Within PBEsol, a chlorine-for-oxygen substitution (Cl_O) (site 1 of 8) in ordered Zr0.25Ti0.75O2 [Cm] (1 in 24) is found to have an a-axis length of 10.48 Å, a cell length b of 3.980 Å, a length of lattice vector c of 7.667 Å, an average nearest-neighbor distance at the 3-coordinate dopant site of 2.440 Å and a volume change per atom of 2.740 %.
The (11-20) surface of InGaAsSb [P3m1] (6.6 Å film) was studied in PBE+D4, where its ionization potential equals 5.0 eV.
A neutral native nitrogen interstitial (N_i) in Ga2NAs [P-4m2] (32-atom cell) was studied in PBEsol, where its maximum host-atom displacement equals 0.638 Å.
The (110) surface plane of NaCl-type silver monochloride (15.4 Å film) was studied in r2SCAN, where its γ_surf equals 0.4 J/m².